When As4Se3 in R-3m, no. 166 (uniaxial strain ε = +1.5% along [1-100]) is calculated with r²SCAN+D3(BJ), the strain energy per atom is 1.313 meV/atom and the uniaxial normal stress (compression negative) is 1.232 GPa.
We ran vdW-DF-cx on matlockite-type BaFCl in P4/nmm, no. 129 (under +3.6% shear between [001] and [110]) and found that its strain energy per atom is 1.712 meV/atom and its shear component of the stress tensor is 0.681 GPa.
We ran DFT-LDA on ordered MgAs0.5P3.5 in P1, no. 1 (biaxial ε_∥ = +1%, (001) plane) and found that its strain energy per atom is 1.388 meV/atom and its ⟨σ_∥⟩ (tension positive) is 1.113 GPa.
We ran GFN1-xTB (tight binding) on InGa2P3 in I-4m2, no. 119 (+2.4% biaxial strain in (001), no Poisson relaxation) and found that its strain energy per atom is 12.59 meV/atom and its ⟨σ_∥⟩ (tension positive) is 3.403 GPa.
When ordered CsYS1.5Te0.5 in P3m1, no. 156 (biaxial ε_∥ = -3%, (0001) plane) is calculated with MACE-MPA-0 (machine-learned potential), the strain energy per atom is 13.95 meV/atom and the ⟨σ_∥⟩ (tension positive) is -2.436 GPa.
We ran SevenNet-0 (machine-learned potential) on Zr2CO in R-3m (+0.5% uniaxial strain along [0001]) and found that its strain energy per atom is 0.182 meV/atom and its uniaxial normal stress (compression negative) is 0.936 GPa.
We ran PBEsol+D3(BJ) on Li10N3Br in P-6m2, no. 187 (biaxial ε_∥ = -1%, (0001) plane) and found that its strain energy per atom is 1.245 meV/atom and its ⟨σ_∥⟩ (tension positive) is -1.398 GPa.
When CsRbHOCl in P1, no. 1 (biaxial ε_∥ = -0.75%, (001) plane) is calculated with DFT (r2SCAN), the strain energy per atom is 0.348 meV/atom and the ⟨σ_∥⟩ (tension positive) is -0.268 GPa.
When GaBiO4 in Cmmm, no. 65 (under +6.75% shear between [100] and [001]) is calculated with DFT-LDA, the strain energy per atom is 12.20 meV/atom and the shear component of the stress tensor is 5.006 GPa.
When γ-InSe in R3m (-1% biaxial strain in the (0001) plane) is calculated with rev-vdW-DF2, the strain energy per atom is 1.397 meV/atom and the ⟨σ_∥⟩ (tension positive) is -0.745 GPa.
We ran rVV10 on InAlCl6 in C2 (+0.5% biaxial strain in the (001) plane) and found that its strain energy per atom is 0.269 meV/atom and its ⟨σ_∥⟩ (tension positive) is 0.347 GPa.
When ScSbO4 in Cmmm, no. 65 (-3% biaxial strain in (010), no Poisson relaxation) is calculated with DFT (r2SCAN), the strain energy per atom is 46.38 meV/atom and the ⟨σ_∥⟩ (tension positive) is -21.89 GPa.
We ran BEEF-vdW on ScAlN2 in R3m (+2% biaxial strain in the (0001) plane) and found that its strain energy per atom is 9.518 meV/atom and its ⟨σ_∥⟩ (tension positive) is 5.899 GPa.
We ran r²SCAN+D3(BJ) on ThSe2Cl2 in C2/m, no. 12 (biaxial ε_∥ = +3%, (001) plane) and found that its strain energy per atom is 10.68 meV/atom and its ⟨σ_∥⟩ (tension positive) is 1.874 GPa.
When HfO2 in P42/nmc (+1.2% biaxial strain in the (100) plane) is calculated with revTPSS, the strain energy per atom is 2.678 meV/atom and the ⟨σ_∥⟩ (tension positive) is 3.452 GPa.
When RuO2 in P4_2/mnm, no. 136 (uniaxial strain ε = +1% along [100]) is calculated with GFN1-xTB (tight binding), the strain energy per atom is 0.464 meV/atom and the uniaxial normal stress (compression negative) is 1.269 GPa.
We ran PET-OMat-S (machine-learned potential) on cristobalite-type PNO in I2_12_12_1, no. 24 (uniaxial strain ε = +0.8% along [100]) and found that its strain energy per atom is 0.239 meV/atom and its uniaxial normal stress (compression negative) is 0.735 GPa.
We ran DFT (PBEsol) on zinc-blende Si0.5Ge0.5 in F-43m, no. 216 (under +4.5% shear between [001] and [110]) and found that its strain energy per atom is 9.361 meV/atom and its shear component of the stress tensor is 3.139 GPa.
We ran PET-OMAD-S (machine-learned potential) on zinc-blende AlP (uniaxial strain ε = -1% along [110]) and found that its strain energy per atom is 0.813 meV/atom and its uniaxial normal stress (compression negative) is -1.227 GPa.
When ordered ScTe0.5S0.5 in R3m, no. 160 (biaxial ε_∥ = +2%, (11-20) plane) is calculated with PET-OMat-S (machine-learned potential), the strain energy per atom is 8.695 meV/atom and the ⟨σ_∥⟩ (tension positive) is 3.116 GPa.
When CoPdNi4 in P3m1 (+2.4% uniaxial strain along [11-20]) is calculated with PET-OMat-S (machine-learned potential), the strain energy per atom is 4.340 meV/atom and the uniaxial normal stress (compression negative) is 4.732 GPa.
When BaTeSe2 in P4mm, no. 99 (biaxial ε_∥ = +2%, (001) plane) is calculated with DFT (PBEsol), the strain energy per atom is 10.55 meV/atom and the ⟨σ_∥⟩ (tension positive) is 2.672 GPa.
We ran SevenNet-0+D3(BJ) (machine-learned potential) on HfSn3S3Se5 in P3m1 (+0.5% uniaxial strain along [11-20]) and found that its strain energy per atom is 0.144 meV/atom and its uniaxial normal stress (compression negative) is 0.382 GPa.
We ran PET-OMat-S (machine-learned potential) on ordered Cd0.75Hg0.25TlCl in I-42m, no. 121 (biaxial ε_∥ = +2.4%, (001) plane) and found that its strain energy per atom is 2.979 meV/atom and its ⟨σ_∥⟩ (tension positive) is 0.600 GPa.